Calculated properties

According to HSE06, a (100)-cut slab of Ca2CuFeO3S (roughly 8 Å in thickness, outermost Fe sites occupied by Mn) (remark: doubtful) has a computed band gap of 1.13 eV.

When ZrNi2Sn (Heusler, Fm-3m) is measured, the band gap is 0 eV (a metal, no gap). According to HSE06, ZrNi2Sn (#194) has a computed band gap of 0.00 eV.

At the HISS level, the (100) surface of Sc2CoAl4Ge2 (I4/mmm) (4.0 Å film) shows a computed band gap of 0.00 eV.

According to HSE06, a (010) slab of Sn6S2SeTe3 (#12) (19.3-Å-thick slab) has a computed band gap of 0.00 eV.

According to r²SCAN, the (101) surface of Rb4SSe (P4/mmm) (9.0 Å film) has a computed band gap of 2.20 eV.

At the r2SCANh level, WAlO4 (#164) shows a computed band gap of 4.19 eV.

In experiments on AuCu3 (Fm-3m), the band gap is 0 eV (a metal, no gap). According to MS0, AuCu3 (#47) has a computed band gap of 0.00 eV.

As measured, bulk Ti2InN (Cr2AlC type, P63/mmc) has a band gap of 0 eV (a metal, no gap). At the HSE06 level, a (11-20) slab of Ti2InN (#194) (7.6-Å-thick slab) shows a computed band gap of 0.00 eV.

According to HSE06, a (110)-cut slab of ScHfZn2 (roughly 9 Å in thickness, outermost Hf sites occupied by Zr) has a computed band gap of 0.00 eV.

According to HSE06+D3(BJ), Pt3S3TeSe2 (Cm) has a computed band gap of 0.00 eV.

According to HSE06, Pd13Ni2 (#2) has a computed band gap of 0.00 eV.

According to LDA, a (11-20) slab of MgZr2N (#160) (9.8-Å-thick slab) has a computed band gap of 0.00 eV.

At the HSE06 level, a (100) slab of BaGa4 (#139) (11.3-Å-thick slab) shows a computed band gap of 0.00 eV.

At the PBEsol level, a (001) slab of MgTi4N5 (#71) (7.5-Å-thick slab) shows a computed band gap of 0.00 eV.

At the HISS level, BaSrGe3 (#63) shows a computed band gap of 0.00 eV.

At the r2SCAN0 level, Ga8NAs7 (R3) (remark: doubtful: the run may have ended in a false, metastable or unconverged electronic or spin state) shows a computed band gap of 0.59 eV.

According to r²SCAN, a (11-20) slab of MgCd3STe3 (#156) (6.7-Å-thick slab) has a computed band gap of 2.38 eV.

At the PBEsol level, Ta7Mo (#139) shows a computed band gap of 0.00 eV.

According to HISS, a (10-10) film of Nb4V2C3 (about 9 Å thick ({11-20} on the underlying hexagonal axes), with W for the outermost Nb) has a computed band gap of 0.00 eV.

According to HSE06, a (0001) slab of VMo4 (#166) (4.5-Å-thick slab) has a computed band gap of 0.00 eV.

According to HSE06, PoO2 (#225) has a computed band gap of 2.58 eV.

According to PBEsol, a (001) slab of ScBN2 (#12) (9.8-Å-thick slab) has a computed band gap of 0.00 eV.

At the HSE06 level, a (110) slab of Pt8Pd (#139) (17.6-Å-thick slab) shows a computed band gap of 0.00 eV.

According to HSE06, KHSe3 (P-1) has a computed band gap of 1.55 eV.

According to HSE06, a (10-11) film of Nb6Ni7 (about 8 Å thick, with Zr for the outermost Nb) has a computed band gap of 0.00 eV.

According to HSEsol, a (11-20) slab of Ru2Co (#187) (4.0-Å-thick slab) has a computed band gap of 0.00 eV.

According to HSEsol, a (010) slab of Hg3Zn2Se2Te3 (#8) (6.5-Å-thick slab) has a computed band gap of 1.74 eV.

According to HSE06, SrPtGe (#198) has a computed band gap of 0.00 eV.

In experiments on FePd3 (Pm-3m), the band gap is 0 eV (a metal, no gap). At the HSE06 level, FePd3 (#139) shows a computed band gap of 0.00 eV.

At the r2SCAN+rVV10 level, a (11-20) slab of Ni3Ag3Sn2 (#166) (4.3-Å-thick slab) shows a computed band gap of 0.00 eV.

At the WC level, a (110)-cut slab of Ta2W (~9 Å thick ({611} of the parent cubic lattice), outermost W replaced by Mo) shows a computed band gap of 0.00 eV.

According to r2SCAN+D4, Au5Ag4 (#139) has a computed band gap of 0.00 eV.